{"compound": "As2C2Te", "space_group": "P-3m1", "method": "PBE+D3(BJ)", "lattice parameter a [Å]": 3.162, "c-axis length [Å]": 9.201, "crystal density [g cm⁻³]": 6.284, "average distance from each atom to its closest neighbor [Å]": 2.088, "mean interlayer d-spacing [Å]": 9.201}
{"compound": "WC-type NNb", "method": "PBE", "lattice parameter a [Å]": 2.960, "c-axis length [Å]": 2.881, "experiment": "a = 2.95, c = 2.772 Å (WC type, N-deficient, NbN0.80-NbN0.90)"}
{"compound": "HfO8TiZr2", "space_group": "P-42m", "system": "yttrium substituting for zirconium, 1 out of 4", "method": "PBEsol", "lattice parameter a [Å]": 5.108, "c-axis length [Å]": 5.055, "mean dopant–neighbour distance over the 8 closest atoms [Å]": 2.323, "change in average atomic volume [%]": 2.882}
{"compound": "Se3TeZn4", "space_group": "P-43m", "system": "indium substituting for zinc, 1 out of 16", "method": "PBE", "lattice parameter a [Å]": 5.901, "mean dopant–neighbour distance over the 4 closest atoms [Å]": 2.789, "change in average atomic volume [%]": 2.480}